DFT results

At the HSE06 hybrid DFT level, UI2Br2 (C2/c) shows a computed band gap E_g of 1.99 eV.
At the r2SCAN meta-GGA level, HfFeGe (I4/mmm) shows an average interband ε₂ between 800 and 2500 nm of 29.
According to r²SCAN+rVV10, BaRbBr3 (Pnma, #62) has a shortest Ba–Br distance of 3.16 Å and a shortest Rb–Br distance of 3.36 Å.
According to r²SCAN+rVV10, Sr3GeTe4 (Pmn21) has a B/G ratio of 1.82, a P-wave velocity V_P of 3.45 km/s, a transverse elastic wave velocity v_t of 1.94 km/s, a mean sound speed of 2.16 km/s, a θ_Debye of 195 K and a glass limit of κ_lat of 0.38 W/mK.
According to HSE06 hybrid DFT, VOF (C2) has a computed band gap E_g of 2.23 eV.
At the r²SCAN shifted to the HSE06 gap level, RbPbVO4 (P21/m) shows a lowest photon energy with direct absorption coefficient α_dir ≥ 1 μm⁻¹ of 4.90 eV, a computed absorption edge offset above E_g of 0.10 eV, a lowest photon energy with direct absorption coefficient α_dir ≥ 10 μm⁻¹ of 4.97 eV, a 589 nm absorption coefficient due to k-conserving transitions of 0.00 per μm and an ideal solar cell efficiency for a 0.5 μm thick absorber with direct absorption only of 0.0 %.
At the r²SCAN+U shifted to the HSE06 gap level, MgCoSn2V3P6O24 (P1, #1) shows a computed absorption edge offset above E_g of 0.01 eV, a lowest photon energy with direct absorption coefficient α_dir ≥ 10 μm⁻¹ of 1.98 eV, a 589 nm absorption coefficient due to k-conserving transitions of 18 per μm and an ideal solar cell efficiency for a 0.5 μm thick absorber with direct absorption only of 16.6 %.
According to r²SCAN+U, MoRb2F7 (Pmn21, #31) has an average partial charge on rubidium by Bader partitioning of 0.93 e, an average partial charge on molybdenum by Bader partitioning of 2.97 e and an average partial charge on fluorine by Bader partitioning of -0.69 e.